Computed values

| Crystal | System | Theory | Remark | Isotropic C1̄3 hyperfine coupling of the atom with the largest spin density, charge state -1 [MHz] |
|---|---|---|---|---|
| vacancy on the Si site near the SiO₂-on-4H-SiC(112̄0) interface | in 4H-SiC, 3.8 Å from interface 1, site coordinated by 4 C | HSE06 | one site in one model; this method missed its lab check | 45.3 |